First-principles data

At the r²SCAN level, Ga₆Fe₆Sc (No. 71) shows a largest atomic moment of 2.90 μB, a magnetisation of 0.91 T, a size of the spin polarisation at Fermi level of 9 % and a lead of parallel spins over the best other order of 36.8 meV per magnetic atom.